First-principles data

Crystal, Symmetry, Case, Functional, Result
La4Cs4SeS3Te4, R3m, -, DFT-r2SCAN, me* 0.60 mₑ
Ca3Au2Ga7, C2/m, "Hf substituting for Ca (16-fold site), 1 in 9", HSE12, average DOS within approximately ±0.4 eV of the Fermi level 0.264 states/eV per atom
Nb₄ZnSnC₂, "P-6m2, no. 187", "neutral Sn antisite on the Nb site (site 1 of 2), 32-atom host supercell", optPBE-vdW, average DOS within approximately ±0.4 eV of the Fermi level 0.525 states/eV per atom
CrRu₂(010) slab, "Pnma, no. 62", 4.0-Å-thick slab, PBEsol+SOC, work function φ 4.8 eV